| Formula | Space group | System | Functional | Remark | Result |
|---|---|---|---|---|---|
| interstitial Pt atom in fluorinated silicate glass (SiOF) containing 7% F | - | charge state +1, E_F at midgap, averaged over the lowest-energy site of each cell | r²SCAN+rVV10 on r²SCAN geometries | not checked against measurements; the glass is a bond-switching model | solution energy (against bulk Pt) 4.63 eV; solution energy (against a free Pt atom) -1.48 eV |
| Al3Ru2 | I4/mmm, tetragonal | substitutional Ni on the Al site (NiAl), most favorable crystallographically distinct site | DFT-r2SCAN | not checked against measurements | solution energy (against bulk Ni and bulk Al) 1.77 eV |
| single interstitial Ni atom in a-La2Hf2O7 | - | charge state +3, E_F at midgap, averaged over the lowest-energy site of each cell | DFT-r2SCAN | not checked against measurements; a learned potential made the glass | solution energy (against bulk Ni) 2.60 eV; solution energy (against a free Ni atom) -1.99 eV |
| single interstitial Mg atom in a-Y2O3 | - | charge state +2, E_F at midgap, averaged over the lowest-energy site of each cell | HSE06 on r²SCAN geometries | not checked against measurements; a learned potential made the glass | solution energy (against a free Mg atom) -4.68 eV |
| tungsten semicarbide | P-31m, trigonal | N at a vacancy trap on the C sublattice, ground-state C site, CN of N = 6 W, including the cost of creating the vacancy, N delivered from NH3 with H2 evolved, C to its elemental state | RPBE on rescaled r²SCAN geometries | not checked against measurements | solution energy (without zero-point energy) 1.23 eV; solution energy (with zero-point energy from r2SCAN) 0.82 eV |
| AlIr | Pm-3m, cubic | substitutional Ni on the Al site (NiAl) | RPBE on r²SCAN geometries | not checked against measurements; may not be converged with the cell's size | solution energy (against bulk Ni and bulk Al) 1.36 eV |
| titanium silicocarbide | P63/mmc, hexagonal | Ag interstitial (Ag_i) | RPBE on r²SCAN geometries | not checked against measurements | solution energy (against bulk Ag) 2.22 eV |
| gold | Fm-3m, cubic | bound vacancy–boron pair, B coordinated by 5 Au, vacancy formation energy included, B from B2H6 releasing H2 | PBEsol on rescaled r²SCAN geometries | not checked against measurements | solution energy (without zero-point energy) 2.17 eV; solution energy (with zero-point energy from r2SCAN) 1.83 eV |
| amorphous CaMgSi2O6 | - | one He atom, at one cell's lowest site, centred 2.6 Å from the nearest atom of the undisturbed glass, closest contact He to O 2.63 Å | r²SCAN+rVV10 | not checked against measurements; a learned potential made the glass | solution energy (from the free gas, negative if bound) 0.10 eV; zero-point correction to the solution energy 0.05 eV |
| vanadium mononitride | P-6m2, hexagonal | Li interstitial (Li_i) | PBEsol on r²SCAN geometries | not checked against measurements | solution energy (against bulk Li) 3.33 eV |
| AlSc | Pm-3m, cubic | substitutional In on the Al site (InAl) | PBEsol on r²SCAN geometries | not checked against measurements | solution energy (against bulk In and bulk Al) 0.12 eV |
| copper dialuminide | I4/mcm, tetragonal | substitutional Os on the Al site (OsAl), chemical potentials bounded by the elemental phases or spontaneous vacancy formation, competing compounds not considered | PBEsol on r²SCAN geometries | not checked against measurements | solution energy (Cu-rich, Os from bulk Os) 0.57 eV; solution energy (Al-rich, Os from bulk Os) 0.83 eV |